Crystal & Space group & Case & Method & Remark & Result \\
\hline
P2Se3 & P21/c, No. 14 & - & r2SCAN+rVV10 & - & formation energy per atom -0.07 eV atom⁻¹ \\
olivine-type NaGdGeO4 (010) & - & - & r2SCAN+rVV10 & about 0.8 eV less on a face of like energy & E_vac − E_CBM (semilocal DFT) 2.13 eV; ionization potential (semilocal DFT) 6.36 eV \\
Sc2CoCuSn2 & Pmc21, No. 26 & - & DFT (LDA) & - & modulus of rigidity (G) 43 GPa; elastic modulus (E) 115 GPa \\
Zr5CuSb3 & P63/mcm, No. 193 & - & DFT-r2SCAN & - & modulus of rigidity (G) 74 GPa; elastic modulus (E) 185 GPa \\
beta-CuSCN & R3m, No. 160 & - & DFT-HSE06 & - & formation energy per atom 0.13 eV atom⁻¹ \\
A15 Ti3Au (210) & - & - & DFT-r2SCAN & - & work function φ 3.87 eV \\
L12 Fe3Pt (111) & Pm-3m, No. 221 & - & the study of adsorption in BEEF-vdW (on RPBE's structures) & - & BEEF-vdW ensemble uncertainty in the O adsorption energy 0.19 eV \\
ErAgTe2 & P-421m & - & DFT-HSE06 & 4f levels left out & calculated energy band gap 1.45 eV \\
Sc4SnO & C2/c, No. 15 & - & DFT-r2SCAN & - & formation energy per atom -1.30 eV atom⁻¹ \\
LaAuAl3 & I4mm & - & DFT-r2SCAN & - & bulk modulus B 92 GPa \\
La3Sc5O12 & Ia-3d, No. 230 & - & DFT-HSE06 & - & calculated lowest direct bandgap 5.23 eV; D_calc 4.88 g/cc; energy above the lowest-energy combination of other phases 70 meV atom⁻¹ \\
MgNb3Ru4 & Im-3m & - & DFT-r2SCAN & - & formation energy per atom -0.33 eV atom⁻¹ \\
kesterite-type Cu2ZnSiTe4 & - & - & an optimally tuned hybrid (PBE-based, with a spin-orbit correction) & - & calculated difference between the minimum direct gap and the fundamental gap with the optimally tuned hybrid functional 0.20 eV \\
Tl2O3 (0001) & R-3c, No. 167 & - & DFT-r2SCAN & - & surface energy 0.85 J m⁻² \\
TiGa2Al & P4/mmm, No. 123 & - & DFT-r2SCAN & - & average volume per atom 15.3 Å^3/atom \\
WPd7 & Fm-3m & - & DFT-r2SCAN & - & D_calc 12.97 g/cc; energy above the lowest-energy combination of other phases 120 meV atom⁻¹; E_coh per atom 4.57 eV atom⁻¹; density of states at the Fermi energy 0.69 per eV per atom \\
Fe2CoSn & F-43m & interstitial Br & DFT-r2SCAN & - & lattice volume expansion due to a single bromine interstitial 37.7 Å3; change in total magnetic moment of the cell on adding one Br atom 4 μB \\
inverse Heusler Fe2CoGa & - & - & DFT-r2SCAN & - & modulus of rigidity (G) 58 GPa; elastic modulus (E) 156 GPa \\
ordered ZnSe0.2S0.8 & I-4, No. 82 & - & DFT-HSE06 & - & formation energy per atom -0.95 eV atom⁻¹ \\
Sc5S6 & C2/m, No. 12 & - & DFT-r2SCAN & - & elongation of the equilibrium crystal habit 1; ECS flatness 1; percentage of total facet area from the dominant form in the equilibrium morphology 67 %; mean specific surface energy of the Wulff polyhedron 0.616 J m⁻²; E_form (5 nm NP) -2.104 eV atom⁻¹; sphericity of the equilibrium crystal shape 0.81 \\
Cu2FeSn3S8 (10-11) & R-3m, No. 166 & - & the study of adsorption in HSE06+D4 (starting from r2SCAN+rVV10's structures) & - & adsorption energy E_ads of CO calculated using HSE06 with the D4 dispersion correction -0.58 eV \\
Lu8Bi7SiO32 & C2, No. 5 & - & r2SCANh & - & formation energy per atom -2.24 eV atom⁻¹ \\
CuHg2AlS4 & I-42m, No. 121 & - & DFT-r2SCAN & - & average volume per atom 21.9 Å^3/atom \\
PrZnAl & C2/m, No. 12 & - & DFT-r2SCAN & - & bulk modulus B 62 GPa \\